Calculated properties

[r2SCAN + a Boltzmann size-effect model] CrB-type NiB, (101) single crystal, in-plane transport perpendicular to [10-1], fully diffuse surface scattering (p = 0) (remark: not checked against measurements; its bulk resistivity comes from a calculation that missed its lab check): resistivity of a 5 nm wide square wire at 295 K = 36.8 uOhm cm, resistivity of a 10 nm wide square wire at 295 K = 22.6 uOhm cm, resistivity of a 20 nm wide square wire at 295 K = 15.7 uOhm cm
[r2SCAN + a Boltzmann size-effect model] W2CoB2 (Immm), single-crystalline, (010) top surface, I ∥ [100], specularity parameter p = 0 at all surfaces (remark: not checked against measurements; its bulk resistivity comes from a calculation that missed its lab check): resistivity of a 5 nm wide square wire at 295 K = 38.4 uOhm cm, resistivity of a 10 nm wide square wire at 295 K = 27.9 uOhm cm, resistivity of a 20 nm wide square wire at 295 K = 22.7 uOhm cm
[r2SCAN + a Boltzmann size-effect model] C15 Al2Ca (Fd-3m), (001) top surface, current along [110], single crystal with fully diffuse surfaces (remark: not checked against measurements; its bulk resistivity comes from a calculation that missed its lab check): resistivity of a 5 nm wide square wire at 295 K = 25.6 uOhm cm, resistivity of a 10 nm wide square wire at 295 K = 18.5 uOhm cm, resistivity of a 20 nm wide square wire at 295 K = 14.4 uOhm cm
[r2SCAN + a Boltzmann size-effect model] AlB2 (P6/mmm), (11-20) single crystal, in-plane transport perpendicular to [0001], fully diffuse surface scattering (p = 0) (remark: not checked against measurements; its bulk resistivity comes from a calculation that missed its lab check): resistivity of a 5 nm wide square wire at 295 K = 26.7 uOhm cm, resistivity of a 10 nm wide square wire at 295 K = 15.6 uOhm cm, resistivity of a 20 nm wide square wire at 295 K = 9.84 uOhm cm